Task: estimate the r2SCAN meta-GGA result for cerium uranium sulfide (Ce4US10) [I4/m, No. 87].
Answer: volume 23.4 Å³ per atom

Q: What does HSE06 hybrid DFT give for RbHoP4O12 [P21/c, No. 14] (remark: 4f levels left out)?
A: The calculated band gap is 7.57 eV.